| formula | symmetry | method | wire-grid polarization extinction ratio (PER) at 193 nm [dB] | optical transmittance of the wire grid at a wavelength of 193 nm [%] |
|---|---|---|---|---|
| NiSeO4 | Cmcm | Meep, on r2SCAN+U with the gap of HSE06 | 17.8 | 40 |
| B2C2Mg | Pnnm, orthorhombic | Meep, on r2SCAN with the gap of HSE06 | 21.7 | 28 |
| La3ZrO | Pm-3m | Meep, on r2SCAN | 5.5 | 19 |
| ordered Mg0.2Hg0.4Cd0.4Te | I-4m2, tetragonal | Meep, on r2SCAN with the gap of HSE06 | 25.0 | 29 |